compound & symmetry & system & functional & remark & result \\
\hline
fluorite CaF₂ & - & complex formed by hydrogen in an interstitial position and an yttrium-on-calcium substitution (Hᵢ–Y_Ca) & DFT-r2SCAN & the host may rearrange around Y_Ca–H_i(-2); the host may rearrange around Y_Ca(-1) & binding energy (positive if they attract) (Y_Ca(-1) + H_i(-1) → Y_Ca–H_i(-2)) -0.03 eV \\
monoclinic HfO2 & P21/c & In on Hf's site next to a vacancy of O & DFT-HSE06 & the host may rearrange around In_Hf(+1) & binding energy (positive if they attract) (Fermi level at the host's own trapped hole's level) 0.44 eV \\